Computed values

[r2SCAN+rVV10] freestanding (011)-oriented antipolar Pbca ZrO₂ thin film with a thickness of 8 cation layers, top and bottom surfaces each with 6 H₂O added per 74 Å², Miller indices of the 10.1 × 5.3 × 5.1 Å cell (remark: not checked against measurements): avg. bond length of surface O (CN = 3) = 2.13 Å, mean net Bader charge of surface O coordinated to 3 metal atoms = -1.32 e, mean cation–OH bond distance for 1-fold coordinated OH at the surface = 2.18 Å, mean QTAIM charge of surface OH with 1 nearest-neighbour cation = -0.71 e, mean d(M–OH) for surface OH bonded to 2 cations = 2.17 Å, mean Bader charge of surface μ_2-OH = -0.70 e
[r2SCAN+rVV10] a free-standing (112) film of 6 cation layers cut from anatase (I41/amd) TiO2, with 1 × (3 O replaced by 2 N) on each face per 29 Å² cell (remark: not checked against measurements): avg. bond length of surface O (CN = 3) = 2.03 Å, mean net Bader charge of surface O coordinated to 3 metal atoms = -1.25 e
[r2SCAN+rVV10] slab model of the orthorhombic Pca21 HfO₂ (001) surface (free-standing, 2 cation layers), polar along c, each face carrying 2 H₂O per 26 Å² cell, with 1 H⁺ fewer on the positive face and 1 more on the negative face (remark: not checked against measurements): mean d(M–O_3c) at the P⁻ surface = 2.10 Å, mean Bader charge qB of oxygen with 3 cation neighbours at the negatively polarised face = -1.32 e, average cation–OH bond length for 1-fold coordinated OH on the negative polar surface = 2.09 Å, average Bader charge of OH coordinated to 1 cation on the negatively polarized surface = -0.70 e, average cation–OH bond length for 2-fold coordinated OH on the negative polar surface = 2.16 Å, average Bader charge of OH coordinated to 2 cations on the negatively polarized surface = -0.67 e
[r2SCAN+rVV10] m-Hf₀.₅Zr₀.₅O₂ (1̄11) slab in vacuum (P21/c, 5 cation layers), 1 H₂O adsorbed on each side of the slab per 44 Å² cell, alternating Hf and Zr cation planes (remark: not checked against measurements; sensitive to the arrangement of H): average bond length d_avg of O coordinated to 3 metal atoms at the surface with lower E_vac = 2.13 Å, average Bader charge QB of oxygen with 3 neighbouring cations at the face where the vacuum level is lower = -1.31 e, average bond length d_avg of O coordinated to 4 metal atoms at the surface with lower E_vac = 2.19 Å, average Bader charge QB of oxygen with 4 neighbouring cations at the face where the vacuum level is lower = -1.35 e, average bond length d of OH with 2 cation neighbors on the lower-vacuum-level side = 2.24 Å, average Bader charge of OH bridging 2 cations on the termination with the lower vacuum level = -0.70 e
[r2SCAN+rVV10] free-standing (110)-cut slab of CaF₂-type CeO₂ (Fm-3m) containing 8 cation planes, double-sided H₂O adsorption, 4 per side per 42 Å² cell (remark: not checked against measurements): avg. bond length of surface O (CN = 3) = 2.23 Å, mean net Bader charge of surface O coordinated to 3 metal atoms = -1.12 e, mean cation–OH bond distance for 1-fold coordinated OH at the surface = 2.37 Å, mean QTAIM charge of surface OH with 1 nearest-neighbour cation = -0.67 e, mean d(M–OH) for surface OH bonded to 3 cations = 2.48 Å, mean Bader charge of surface μ_3-OH = -0.66 e
[r2SCAN+rVV10] free-standing wz-ZnO(0001) (bulk space group P6_3mc, thickness of 10 cation layers), bare surfaces (remark: not checked against measurements; the relaxation didn't fully converge): mean d(M–O_3c) at the P⁻ surface = 1.89 Å, mean Bader charge qB of oxygen with 3 cation neighbours at the negatively polarised face = -1.15 e
[r2SCAN+rVV10] free-standing (2̄01) nanosheet of β-Ga₂O₃ (C2/m) containing 6 layers of cations, indexed with a = 12.2 Å, b = 3.0 Å, c = 5.8 Å, no adsorbates (remark: not checked against measurements): avg. bond length of surface O (CN = 3) = 1.89 Å, mean net Bader charge of surface O coordinated to 3 metal atoms = -1.26 e, avg. bond length of surface O (CN = 4) = 2.04 Å, mean net Bader charge of surface O coordinated to 4 metal atoms = -1.31 e